Simulation summary

Q: What does r2SCAN+rVV10 give for an atomically thin sheet of NbSe₂IBr (P1̄) (2 layers)?
A: The electron affinity is 4.15 eV.

Task: estimate the optB88-vdW result for AgSn₄Sb₅ (I4/mmm).
Answer: density of states within about 0.4 eV of the Fermi level 0.517 states/eV per atom

Task: estimate the DFT-HSE06 result for a (110)-oriented Pt₂Pd₃Cu surface (P4/mmm) (7.8 Å film) (remark: doubtful: it includes the strain energy of another functional's geometry).
Answer: surface energy 1.62 J/m2

Task: estimate the HSE03+SOC result for a (100)-oriented Sn₂HgS₃ surface (I4/mmm) (5.9 Å film).
Answer: theoretical band gap 0.00 eV

Q: What does DFT-r2SCAN give for the (110) surface of PuAs (Fm-3m) (12.2 Å film)?
A: The work function is 3.20 eV.

Q: What does DFT-HSE06 give for a (112̄0)-oriented CaLaRh₄In₂ surface (P6̄m2) (4.5 Å film)?
A: The theoretical band gap is 0.00 eV.

Task: estimate the DFT-PBEsol result for the (010) surface of La2PtAs (Cmcm) (11.8 Å film).
Answer: density of states within about 0.2 eV of the Fermi level 0.564 states/eV per atom

Task: estimate the DFT-PBEsol result for Cs₃GaF₆ (R3̄) (remark: doubtful).
Answer: hole mass (harmonic mean over directions) 5.194 m_e

Task: estimate the HISS+SOC result for the (010) surface of ScIrO4 (P21/c) (7.6 Å film) (remark: doubtful).
Answer: electron affinity 6.33 eV

Task: estimate the DFT-r2SCAN result for the (11-20) surface of MoPd3 (R-3m) (4.1 Å film).
Answer: work function 4.57 eV

Q: What does DFT-PBEsol give for SrPdAl₃ (I4mm)?
A: The lowest optical phonon at the zone centre (negative if imaginary) is 102.9 cm⁻¹.

Q: What does DFT-PBEsol give for a neutral O interstitial in NbMo₆ (R3̄) (35-atom cell, Nb-rich)?
A: The defect formation energy is -0.25 eV.

Q: What does DFT-PBEsol give for TiPtPdAu (I4̄m2) (remark: without LO-TO splitting)?
A: The top optical phonon is 215 cm-1.

Q: What does SOGGA give for a (100)-oriented ordered In₀.₄Ga₀.₆Sb surface (I4̄m2) (8.9 Å film)?
A: The electron affinity is 3.97 eV.

Task: estimate the OFR2 result for a (100)-oriented TaCo₂Ni surface (I4̄m2) (9.0 Å film).
Answer: net moment 0.44 μB/atom

Task: estimate the DFT-PBEsol result for a Co dopant on an Ir site in LaTa₂Ir₂ (I4/mmm) (1 in 10).
Answer: density of states within about 0.4 eV of the Fermi level 0.631 states/eV per atom

Task: estimate the DFT-HSE06 result for Cs₁₂Pt₆CP₁₁ (P1).
Answer: theoretical widest gap near the Fermi level 0.864 eV, theoretical gap between filled and empty levels 0.864 eV and largest spin moment on one atom 0.229 μB

Q: What does WC give for a Ta dopant on a Ti site in TiAl₇ (P2/m) (1 in 4)?
A: The density of states within about 0.4 eV of the Fermi level is 0.467 states/eV per atom.

Task: estimate the r2SCAN+D3(BJ) result for Al₂Sn₂Si₂O₁₁ (P1̄).
Answer: density 3.669 g/cm³, mean distance to the nearest neighbour 1.700 Å, lattice constant a 5.310 Å, lattice constant b 5.415 Å, lattice constant c 9.424 Å and mean distance from Si to its 4 nearest neighbours 1.631 Å

As measured, V2O3 (R-3c) has a work function of 4.9 eV (photoemission spectroscopy).
Q: What does DFT-r2SCAN give for the (11-20) surface of corundum-type V2O3 (R-3c) (9.5 Å film)?
A: The work function is 4.08 eV.

Task: estimate the MS-B86bl result for the (101) surface of La2Rh2Pd (P4/mbm) (6.9 Å film).
Answer: work function 2.56 eV

Q: What does DFT-PBEsol give for a neutral Mg vacancy in Mg2La3Al7 (R-3m) (48-atom cell)?
A: The density of states within about 0.4 eV of the Fermi level is 0.445 states/eV per atom.

Q: What does DFT-r2SCAN give for a neutral Ti vacancy (site 2 of 3) in MgTi5Ni6 (C2/m) (24-atom cell, from the pure elements)?
A: The defect formation energy is 1.93 eV.

Q: What does DFT-r2SCAN give for a neutral vacant Fr site in FrNa₂P (Pmmn) (32-atom cell)?
A: The mean outward shift of the defect site's first shell of neighbours is -0.065 Å and the largest shift of a host atom is 0.192 Å.

Task: estimate the DFT-HSE06 result for Ca₄Cu₃Al (Pmm2).
Answer: density of states within about 0.4 eV of the Fermi level 0.541 states/eV per atom

Q: What does DFT-PBEsol give for Cs₂SrSn₂Se₄ (C2/m)?
A: The energy of formation is -1.09 eV/atom.

Task: estimate the DFT-PBEsol result for a (100)-oriented AgCd₂GaSe₄ surface (I4̄2m) (15.0 Å film).
Answer: surface energy 0.56 J/m2

Q: What does DFT-r2SCAN give for a neutral H interstitial in ScPdCuSn (F4̄3m) (32-atom cell, from the pure elements)?
A: The defect formation energy is 0.59 eV.

Q: What does DFT-PBEsol give for a Cd dopant on a Ga site (site 3 of 3) in ScCu₄Ga₃O₈ (P2/m) (1 in 6)?
A: The net spin moment of the cell is 1 μB and the largest spin moment on one atom is 0.098 μB.

Q: What does DFT-PBEsol give for an Au dopant on a Cu site in alpha-CuI₂O₆ (1 in 4)?
A: The net spin moment of the cell is 2 μB and the largest spin moment on one atom is 0.511 μB.

Task: estimate the DFT-PBEsol result for a neutral vacant Si site in CaPd₂GeSi (P4/nmm) (40-atom cell, from the pure elements).
Answer: defect formation energy 2.14 eV

Q: What does DFT-r2SCAN give for a neutral Zr-on-Sn antisite defect (site 3 of 5) in ScZr₄Ni₅Sn₅ (R3m) (45-atom cell, from the pure elements)?
A: The defect formation energy is 3.02 eV.